Computed values

Task: estimate the rev-vdW-DF2 result for the reaction HfH(NH2)CpCl* → HfHCpCl* + NH2* on Hf/N-terminated HfN(100).
Answer: length of the breaking Hf-N bond in the transition state 3.08 Å, imaginary frequency of the transition state (magnitude, rigid slab) 189 1/cm, net Bader charge of the adsorbate at the transition state -0.97 e and zero-point energy correction to the forward activation energy -0.04 eV